- La2YO3 in P-3m1: SevenNet-0 (machine-learned potential) formation energy -2.86 eV/atom
- Ga5PAs2Sb2 in I-4m2: SevenNet-0 (machine-learned potential) formation energy -0.25 eV/atom